| crystal | space group | system | theory | remark | result |
|---|---|---|---|---|---|
| tetragonal lead zirconium titanium oxide Pb4ZrTi3O12 | I4mm | vacancy on the lead sublattice (V_Pb) | r²SCAN with HSE06 band edges | further charges may be stable | no. of unpaired electrons for defect charge -1 1; no. of unpaired electrons for defect charge -2 0.00 |
| T2-Al2C2Mg | - | native carbon interstitial (C_i) | r²SCAN with HSE06 band edges | - | no. of unpaired electrons for defect charge +2 0.00; no. of unpaired electrons for defect charge +1 1; no. of unpaired electrons for defect charge 0 2; no. of unpaired electrons for defect charge -1 1; no. of unpaired electrons for defect charge -2 0.00 |
| orthorhombic BaF2 | Pnma | Ba vacancy | r²SCAN with HSE06 band edges | - | no. of unpaired electrons for defect charge +1 1; no. of unpaired electrons for defect charge 0 0.00; no. of unpaired electrons for defect charge -1 1; no. of unpaired electrons for defect charge -2 0.00 |
| triclinic BiNbO4 | - | nitrogen at the oxygen position (N_O), crystallographic site 2i, (x, y, z) = (0.42, 0.45, 0.23) | r²SCAN with HSE06 band edges | - | no. of unpaired electrons for defect charge +3 0.00; no. of unpaired electrons for defect charge +2 1; no. of unpaired electrons for defect charge +1 0.00; no. of unpaired electrons for defect charge -1 0.00 |